| compound | symmetry | method | result |
|---|---|---|---|
| trigonal Pd₂In₃ intermetallic | P3̄m1 | HISS | average volume per atom 19.8 Å^3/atom |
| tetragonal AuPd₂In intermetallic | I4/mmm | AM05 | heat of formation -0.44 eV/atom |